{"formula": "cobalt lead sulfide Co3Pb2S2", "sg": "R-3m", "xc": "AM05", "total magnetic moment per atom [μB/atom]": 0.1}
{"formula": "zirconium titanium germanide ZrTiGe2", "sg": "R-3m", "case": "-1.6% uniaxial strain along [0001]", "xc": "PET-MAD-S 1.6 (machine-learned potential)", "average volume per atom [A^3/atom]": 19}